First-principles data

Calculations on a σ-Ni₂P₂O₇(010) slab (4.9 Å thick film) with HSE06 (remark: not the ground state) yield a largest spin moment on one atom of 1.756 μB.
Calculations on substitutional P on the S site (8-fold site) in tetragonal CeS₂ (P4/nmm, no. 129) (substitution level 1/16) with HSE06 yield a largest spin moment on one atom of 0.939 μB.
With r2SCAN, we obtain for monoclinic BaSr₂Mn₂Si₄O₁₄ (C2, no. 5) a largest spin moment on one atom of 3.433 μB.
With HSE06, we obtain for a monoclinic GdS₂(001) slab (P2₁/c, no. 14) (7.8 Å thick film) a largest spin moment on one atom of 7.006 μB.
Calculations on substitutional In on the Zn site in tetragonal Ta₂FeIr₂NiZn₂ (P-4m2, no. 115) (substitution level 1/8) with PBEsol (remark: doubtful) yield a largest spin moment on one atom of 0.243 μB.
With PBEsol, we obtain for MgCrP2O7 (C2) a largest spin moment on one atom of 3.294 μB.
Calculations on the (110) surface of VGeO4 (I41md) (4.4 Å film) with LDA+U yield a largest spin moment on one atom of 1.002 μB.
With r2SCAN, we obtain for a tetragonal NaFeP(101) slab (P4/nmm, no. 129) (9.8 Å thick film) (remark: doubtful) a largest spin moment on one atom of 1.999 μB.
With HSE06, we obtain for an orthorhombic SrCuCo₂F₈(100) slab (Cmmm, no. 65) (10.2 Å thick film) a largest spin moment on one atom of 2.734 μB.
Calculations on a rhombohedral SrPuO₄(11-20) slab (R-3m, no. 166) (5.8 Å thick film) with PBEsol yield a largest spin moment on one atom of 2.675 μB.
With rev-vdW-DF2, we obtain for rhombohedral Cu₂RuBr₆ (R-3, no. 148) a largest spin moment on one atom of 0.742 μB.
Calculations on an orthorhombic CoNi₃(100) slab (Imm2, no. 44) (3.7 Å thick film) with PBEsol yield a largest spin moment on one atom of 1.975 μB.
With mBEEF, we obtain for NiO (R-3m) a largest spin moment on one atom of 1.552 μB. As measured, it has an ordered moment of 2 μB (rhombohedral, for Ni, neutron diffraction).
Calculations on a two-dimensional (2D) nanosheet of triclinic AuCoF₆ (P-1, no. 2) (1L) with PBEsol yield a largest spin moment on one atom of 3.091 μB.
Calculations on rhombohedral MnNiF₆ (R-3, no. 148) with EV93 yield a largest spin moment on one atom of 2.847 μB.
Calculations on a neutral Sb vacancy (site 1 of 2) in Sr2Sb2O7 (Imma) (44-atom cell) with HSE06 (remark: doubtful: two programs disagree under PBEsol) yield a largest spin moment on one atom of 0.883 μB.